Computed values

r²SCAN gives Nb3NiRu2 (space group Cmmm) an interband ε2 (3 eV) of 28 and an interband ε2 (5 eV) of 16.
r²SCAN gives In1 Na2 Pt3 (space group R-3m) an interband ε2 (3 eV) of 11 and an interband ε2 (5 eV) of 4.0.
r²SCAN gives Mg8 Zr1 (space group I4/mmm) an interband ε2 (3 eV) of 8.0 and an interband ε2 (5 eV) of 1.9.
r2SCAN+rVV10 predicts that Ba2 Bi1 N1 Ni1 (space group P4/mmm) has an interband ε2 (0.5 eV) of 2.8, an interband ε2 (0.75 eV) of 2.4, an interband ε2 (1 eV) of 3.2, an interband ε2 (1.25 eV) of 4.5, an interband ε2 (1.5 eV) of 4.3 and an interband ε2 (2 eV) of 5.4.
r²SCAN predicts that Cu8 Ga3 (space group C2/m) has an interband ε2 (0.5 eV) of 50, an interband ε2 (0.75 eV) of 23, an interband ε2 (1 eV) of 12, an interband ε2 (1.25 eV) of 7.6, an interband ε2 (1.5 eV) of 7.7 and an interband ε2 (2 eV) of 10.
r²SCAN predicts that Au6 Ba2 Si1 Sn1 (space group R-3m) has an interband ε2 (0.5 eV) of 64, an interband ε2 (0.75 eV) of 54, an interband ε2 (1 eV) of 31, an interband ε2 (1.25 eV) of 23, an interband ε2 (1.5 eV) of 21 and an interband ε2 (2 eV) of 15.
r²SCAN predicts that Ca1 Mg4 (space group I4/m) has an interband ε2 (3 eV) of 4.2 and an interband ε2 (5 eV) of 1.3.
r²SCAN gives Au1 Zn5 Zr4 (space group C2/m) an interband ε2 (3 eV) of 13 and an interband ε2 (5 eV) of 8.8.
r2SCAN+rVV10 predicts that Bi1 La4 P1 Sb2 (space group P2/m) has an interband ε2 (3 eV) of 11 and an interband ε2 (5 eV) of 9.4.
r²SCAN gives As3 Ir4 La2 Mg1 (space group P-4m2) an interband ε2 (0.5 eV) of 30, an interband ε2 (0.75 eV) of 31, an interband ε2 (1 eV) of 26, an interband ε2 (1.25 eV) of 21, an interband ε2 (1.5 eV) of 13 and an interband ε2 (2 eV) of 17.
r²SCAN gives C1 Zr2 (space group Pnma) an interband ε2 (0.5 eV) of 49, an interband ε2 (0.75 eV) of 42, an interband ε2 (1 eV) of 27, an interband ε2 (1.25 eV) of 22, an interband ε2 (1.5 eV) of 15 and an interband ε2 (2 eV) of 10.
r²SCAN gives La1 Pd6 Si4 (space group P-6m2) an interband ε2 (0.5 eV) of 88, an interband ε2 (0.75 eV) of 46, an interband ε2 (1 eV) of 35, an interband ε2 (1.25 eV) of 28, an interband ε2 (1.5 eV) of 18 and an interband ε2 (2 eV) of 13.
r²SCAN predicts that Au1 Ga2 Ni2 (space group P4/mbm) has an interband ε2 (0.5 eV) of 35, an interband ε2 (0.75 eV) of 31, an interband ε2 (1 eV) of 28, an interband ε2 (1.25 eV) of 19, an interband ε2 (1.5 eV) of 15 and an interband ε2 (2 eV) of 20.
r²SCAN predicts that Ag1 Mg8 Sn2 (space group C2/m) has an interband ε2 (3 eV) of 12 and an interband ε2 (5 eV) of 1.9.
r²SCAN gives Ag7 Al3 La2 (space group P2/m) an interband ε2 (0.5 eV) of 90, an interband ε2 (0.75 eV) of 49, an interband ε2 (1 eV) of 30, an interband ε2 (1.25 eV) of 24, an interband ε2 (1.5 eV) of 16 and an interband ε2 (2 eV) of 13.
r²SCAN gives Pd9 Sb1 Sc2 (space group P4/mmm) an interband ε2 (0.5 eV) of 60, an interband ε2 (0.75 eV) of 44, an interband ε2 (1 eV) of 40, an interband ε2 (1.25 eV) of 25, an interband ε2 (1.5 eV) of 24 and an interband ε2 (2 eV) of 28.
r²SCAN gives Ge1 Pd2 Y2 (space group C2/c) an interband ε2 (3 eV) of 10 and an interband ε2 (5 eV) of 8.3.
r²SCAN predicts that Ca1 La3 Mg2 (space group P4/mmm) has an interband ε2 (0.5 eV) of 61, an interband ε2 (0.75 eV) of 54, an interband ε2 (1 eV) of 36, an interband ε2 (1.25 eV) of 38, an interband ε2 (1.5 eV) of 31 and an interband ε2 (2 eV) of 14.
r²SCAN gives Au2 Sc3 Sn3 (space group P-62m) an interband ε2 (0.5 eV) of 47, an interband ε2 (0.75 eV) of 61, an interband ε2 (1 eV) of 40, an interband ε2 (1.25 eV) of 25, an interband ε2 (1.5 eV) of 26 and an interband ε2 (2 eV) of 20.
r²SCAN gives In7 Pd2 Y1 (space group I4/mmm) an interband ε2 (3 eV) of 13 and an interband ε2 (5 eV) of 5.5.
r²SCAN gives B1 Fe2 Si2 Y1 (space group P4/mmm) an interband ε2 (3 eV) of 14 and an interband ε2 (5 eV) of 11.
r²SCAN gives Co1 Cu1 (space group R-3m) an interband ε2 (0.5 eV) of 75, an interband ε2 (0.75 eV) of 45, an interband ε2 (1 eV) of 36, an interband ε2 (1.25 eV) of 20, an interband ε2 (1.5 eV) of 18 and an interband ε2 (2 eV) of 18.
r²SCAN predicts that Ni2Ge (space group P4/nmm) has an interband ε2 (3 eV) of 9.2 and an interband ε2 (5 eV) of 9.2.
r²SCAN predicts that Au2 La3 Zn3 (space group Cmcm) has an interband ε2 (0.5 eV) of 107, an interband ε2 (0.75 eV) of 70, an interband ε2 (1 eV) of 48, an interband ε2 (1.25 eV) of 30, an interband ε2 (1.5 eV) of 21 and an interband ε2 (2 eV) of 12.